First-principles data

Calculations on AuCdCsS₂ (space group Cmme, orthorhombic) with r2SCAN+rVV10 yield a mean Bader basin volume (Cs) of 36.6 Å³, a mean Bader basin volume (Cd) of 18.2 Å³, a mean Bader basin volume (Au) of 26.2 Å³ and a mean Bader basin volume (S) of 28.5 Å³.

With DFT (r2SCAN), we obtain for Al₃GaV₁₂ (space group Pmmm, orthorhombic) a nearest neighbours (V–V) of 2.38 Å, a nearest neighbours (V–Al) of 2.67 Å and a nearest neighbours (V–Ga) of 2.68 Å.

With hybrid DFT (HSE06), we obtain for C₁₀H₁₀Cl₂N₂S₂Zn (space group C2/c, monoclinic) a calculated least direct gap of 3.33 eV and a calculated band gap with spin-orbit coupling of 3.29 eV.

With DFT (r2SCAN), we obtain for ThBaNa₂F₈ (space group C2, monoclinic) an electrons per atom (filled shells, F 2p) of 5.6 and a band centre from the valence band top (filled shells, F 2p) of -0.95 eV.

With DFT (r2SCAN), we obtain for Ga₃IrCo₂Zr₃ (space group P6̄2m, hexagonal) an interband ε2 (0.5 eV) of 58, an interband ε2 (0.75 eV) of 19, an interband ε2 (1 eV) of 16, an interband ε2 (1.25 eV) of 16, an interband ε2 (1.5 eV) of 17 and an interband ε2 (2 eV) of 27.

Calculations on Cu₅Y₄As₈ (space group Amm2, orthorhombic) with DFT (r2SCAN) yield a plasma frequency of 3.98 eV, a rms Fermi velocity of 9.09 ×10⁵ m/s, a resistivity times mean free path of 32.3 ×10⁻¹⁶ Ω m², a lowest plasma frequency of 0.86 eV, a highest plasma frequency of 4.92 eV and a resistivity times mean free path along best axis of 21.5 ×10⁻¹⁶ Ω m².

Calculations on Sc₇Cs₂CCl₁₈ (space group R3̄, rhombohedral) with r2SCAN+rVV10 yield a nearest neighbours (Sc–C) of 2.37 Å, a nearest neighbours (Sc–Cl) of 2.48 Å and a nearest neighbours (Cs–Cl) of 3.57 Å.

Calculations on Ag₂I₂Cl₅ (space group C2/m, monoclinic) with r2SCAN+rVV10 yield a mean Bader basin volume (Ag) of 19.1 Å³, a mean Bader basin volume (I) of 38.1 Å³ and a mean Bader basin volume (Cl) of 30.6 Å³.

Calculations on In₂Au₃Sb (space group Cmcm, orthorhombic) with DFT (r2SCAN) yield a resistivity times mean free path along worst axis of 18.4 ×10⁻¹⁶ Ω m².

Calculations on PdNi₂La₄ (space group Cc, monoclinic) with DFT (r2SCAN) yield a field gradient Vzz (Pd) of 12.6 ×10²¹ V/m², a field gradient's asymmetry (Pd) of 0.22, a quadrupole coupling size (Pd) of 202 MHz and a highest NQR line (Pd) of 59.9 MHz.

Calculations on C₁₄H₁₂B₂F₈N₂O₂ (space group P2₁/c, monoclinic) with r2SCAN+rVV10 yield an energy above hull of 220 meV/atom, a cohesive energy of 5.17 eV/atom and a density of 1.80 g/cm³.

With DFT (r2SCAN), we obtain for In₂Pd₃Mg₃ (space group Immm, orthorhombic) (remark: elastically unstable) an elastic constant (C11) of 119 GPa, an elastic constant (C12) of 63.2 GPa, an elastic constant (C13) of 53.2 GPa, an elastic constant (C22) of 135 GPa, an elastic constant (C23) of 39.4 GPa and an elastic constant (C33) of 101 GPa.